β-Si3N4 [P6_3/m, #176], C(Si)–V(N), 3-coordinate N site, mean N–Si bond length 1.74 Å, spin-only moments 0 μB (charge -1) and 1 μB (charge -2), charge -2 in a higher-lying local minimum / HISS (remark: such values missed their lab check) / PL band width W(0 K) for hole capture by the -2 state 0.61 eV